Calculated properties

compound; space group; case; functional; remark; result; measured
HgTl2SnI4(010); C2/m; 4.6-Å-thick slab; r²SCAN; -; electron affinity (EA) 3.1 eV; -
CaScPt2Ga2; P-3m1; neutral Sc-on-Pt antisite defect, 36-site supercell; GGA-PBEsol; -; N(E) within ~0.4 eV of E_F 0.600 states/eV per atom; -
Al4CO4; Cmc2_1; Nb-on-Al substitution (site 3 of 3), Nb doping level: 12.5%; HSE; -; "calculated widest band gap in the vicinity of the Fermi level 2.005 eV; calculated E_gap (HOMO-LUMO) 1.712 eV; M_tot per cell 2 Bohr magnetons"; -
WCr; Imma; (001) surface, 4.3 Å film; BLYP; -; N(E) within ~0.2 eV of E_F 1.127 states/eV per atom; -
TaNb2Co9(0001); R-3m; 12.3-Å-thick slab; SOGGA; doubtful: it includes the strain energy of another functional's geometry; surface energy γ 3.1 J m⁻²; -
Ta2GaC MAX phase; -; Na-on-Ta substitution, on 1 of 16 sublattice sites; r²SCAN; -; "cell parameter a 3.114 Å; unit-cell parameter c 13.62 Å; mean dopant-site bond length (CN = 3) 2.350 Å; per-atom volume change ΔV/V_0 0.852 %"; -
TiIrGe; P-62c; Ga-on-Ge substitution, on 1 of 12 sublattice sites; HSE; doubtful: the average over energy may be far from the value at the Fermi level itself, and can even change the other way; N(E) within ~0.4 eV of E_F 0.239 states/eV per atom; -
V3SiC(001); Pnma; 16.7-Å-thick slab; vdW-DF3-opt2; -; calculated band gap 0.0 eV; -
Sr2CuP2O8(001); C2/m; 12.6-Å-thick slab; r²SCAN+D3(BJ)-ATM; "not the ground state; doubtful: it includes the strain energy of another functional's geometry"; surface energy γ 0.5 J m⁻²; -
ZrS3; P2_1/m; Ti-on-Zr substitution, on 1 of 8 sublattice sites; HSEsol; -; "calculated widest band gap in the vicinity of the Fermi level 1.794 eV; calculated E_gap (HOMO-LUMO) 1.794 eV"; undoped ZrS3 (monoclinic, P21/m): optical gap 2.17 eV (single crystal, optical transmission)
VOBr2; Immm; -; HSE06+D3(BJ); -; net spin moment 0.2 μB/atom; -
InAu7Ge2; I4/mmm; (100) surface, 8.7 Å film; GGA-PBEsol; -; "mean nearest-neighbour distance 2.626 Å; slab thickness between the outermost nuclei 8.771 Å; smallest interatomic separation 2.502 Å"; -